Simulation summary

Crystal & Symmetry & System & Functional & Remark & net magnetic moment of the simulation cell (spin only) [Bohr magnetons] & Largest single-site spin moment (m_max) [Bohr magnetons] \\
\hline
B3N2P & C222, No. 21 & neutral P vacancy (V_P), 72-atom supercell & DFT-PBEsol & - & 1 & 0.102 \\
ReTl2Cl6 & Fm-3m, No. 225 & Te substituting for Cl (Te_Cl), 1 in every 24 substituted & TASK & not the ground state & 11.01 & 2.715 \\
V2MgP2O10 & C2/m, No. 12 & neutral interstitial P (P_i), 30-atom supercell & TASK & - & 6.998 & 2.337 \\
CaTiGeO5 & C2/c & V substituting for Ti, 1 in 4 & r²SCAN+D3(BJ)-ATM & - & 1 & 0.842 \\